At the HSE level, the Hg_Hf defect in monoclinic hafnium oxide (P2_1/c, no. 14) (M_tot = 1 μ_B at q = -3, M_tot = 0 μ_B at q = -4, metastable state at q = -3) (remark: one charge is never the lowest (negative U); it has rearranged away from the named sites) shows a trap level Et − Ev (4-/3-) of 3.89 eV and a trap depth Ec − Et (4-/3-) of 1.83 eV.